Computed values

Q: What does PBEsol ΔSCF on HSE06 geometries give for an O atom (bonded to 2 Si at 1.61 to 1.62 Å with an angle of 131°; 2.6 Å from the defect's centre; 5.3 Å into the amorphous SiO2 from the interface) at an O dangling bond (backed by one Si) with F in place of the O (charge 0; 5.8 Å into the amorphous SiO2 from the interface) in a stack of SiO$_2$ on Si$_{0.75}$Ge$_{0.25}$(110) biaxially strained to the Si lattice constant (remark: atoms' shifts narrowly missed their lab check; one small model of the interface)?
A: The E$_B$ − ⟨E$_B$⟩ for O 1s (average taken inside the amorphous SiO$_2$ without the defect) is 0.11 eV, the O 1s core-level shift in the initial-state approximation, relative to the average for atoms inside the amorphous SiO$_2$ in the absence of the defect is 0.01 eV and the final-state shift ΔE$_{FS}$(O 1s) vs. the mean line inside a-SiO$_2$ without the defect is 0.10 eV.

Q: What does r2SCAN ΔSCF give for an O atom (neighbours Zn at 1.86 Å (which has 3 O), Ga at 1.86 Å (4 O), Zn at 1.95 Å (4 O); 2.97 Å from the defect) at an O vacancy holding one H (charge +1; as H on metal; the missing O was bonded to 4 Zn; nearest metals Zn at 1.8 Å, Zn at 2.1 Å, Zn at 2.7 Å, Zn at 2.8 Å and Ga at 3.5 Å) in amorphous In-Ga-Zn oxide (In:Ga:Zn = 1:3:6) (remark: not checked against measurements; a learned potential made the glass; without the cell's charged background, about 0.2 eV higher per unit of positive charge)?
A: The E$_B$(O 1s) − ⟨E$_B$(O 1s, defect-free film)⟩ is 0.24 eV.

Q: What does r2SCAN ΔSCF on HSE06 geometries give for an O atom (bonded to 1 Si at 1.59 Å and 1 Ga at 1.79 Å with an angle of 129°; 3.7 Å from the defect's centre; 0.9 Å into the amorphous SiO2 from the interface at the Ga face (0001) of GaN) at an N vacancy with added F (charge 0; 0.2 Å into the GaN from the interface at the Ga face (0001) of GaN) in a stack of SiO$_2$ on polar-face GaN (remark: atoms' shifts narrowly missed their lab check; one small model of the interface)?
A: The O 1s core-level shift relative to the same atom in the defect-free structure is -0.76 eV.

Task: estimate the PBEsol ΔSCF on r2SCAN+rVV10 geometries result for an O atom (in Cl2MoO2; bonded to Mo, and to Ga of the surface) of reacted MoO2Cl2 (turned into Cl2FMoO2 (with F from the slab, on F and Ga)) on GaN(10-10), with one F on each top Ga and one H on each top N (adsorbed at an areal density of 1.01/nm²) (remark: not checked against measurements; other products may be lower).
Answer: O 1s core-level shift (CLS) from the line of O bound to Mo in gas-phase MoO$_2$Cl$_2$ -1.43 eV